Nb5AlSn2 (I4/mcm, tetragonal), (101) facet, 4.6 Å thick film by HISS (remark: doubtful: it includes the strain energy of another functional's geometry) => surface energy σ 1.97 J/m²
Sc2CrH6 (Fm-3m, cubic), (111) facet, 15.0 Å thick film by DFT (LDA) (remark: doubtful: it includes the strain energy of another functional's geometry) => surface energy σ 1.23 J/m²
BaAgBiSe3 (P21/m), (010) surface, 8.5 Å film by DFT-PBEsol => surface energy σ 0.49 J/m²
CaZnAs (C2/m, monoclinic), (110) facet, 11.6 Å thick film by hybrid DFT (HSE06) (remark: doubtful: it includes the strain energy of another functional's geometry) => surface energy σ 1.00 J/m²
YIr2O6 (P-31m, trigonal), (11-20) facet, 10.4 Å thick film by DFT (LDA) (remark: not the ground state; doubtful: it includes the strain energy of another functional's geometry) => surface energy σ 1.73 J/m²
RbSb2 (C2/m, monoclinic), (110) facet, 15.9 Å thick film by hybrid DFT (HSE06) (remark: doubtful: it includes the strain energy of another functional's geometry) => surface energy σ 0.53 J/m²
Fe2Ir (C2/m, monoclinic), (001) facet, 17.5 Å thick film by r2SCAN+rVV10 => surface energy σ 3.01 J/m²
Hf2TiRh3 (P4/mmm, tetragonal), (110) facet, 8.7 Å thick film by PET-MAD-S 1.6 (machine-learned potential) => surface energy σ 1.73 J/m²
AlGeP (P3m1, trigonal), (11-20) facet, 9.8 Å thick film by hybrid DFT (HSE06) (remark: doubtful: it includes the strain energy of another functional's geometry) => surface energy σ 1.04 J/m²
BaSrPtGe (R3m), (11-20) surface, 11.0 Å film by SevenNet-l3i5 (machine-learned potential) => surface energy σ 0.45 J/m²
YAu4Zn3 (R-3m, rhombohedral), (10-10) facet, 3.8 Å thick film by N12 (remark: doubtful: it includes the strain energy of another functional's geometry) => surface energy σ 1.07 J/m²
Y6BS5 (C2/m, monoclinic), (100) facet, 9.4 Å thick film by HISS (remark: doubtful: it includes the strain energy of another functional's geometry) => surface energy σ 1.29 J/m²